Computed values

| Formula | Space group | Case | Theory | Remark | γ_surf [J m⁻²] | experiment |
|---|---|---|---|---|---|---|
| WTi3Mo2C6 | C2/m | (100) surface, 13.7 Å film | r2SCAN | - | 3.14 | - |
| Ta2AlC MAX phase | P6_3/mmc | (10-10) surface, 10.6-Å-thick slab | PET-OMat-S (machine-learned potential) | - | 2.84 | - |
| Sr3MgIn | Cmcm | (001) surface, 11.5-Å-thick slab | HSE06 | doubtful: it includes the strain energy of another functional's geometry | 0.48 | - |
| GaP | P4_2/mnm | (001) surface, 7.7-Å-thick slab | TPSS | doubtful: it includes the strain energy of another functional's geometry | 0.64 | GaP (F-43m): surface energy = 0.94 J/m² ((110) face, fracture energy, fracture experiments) |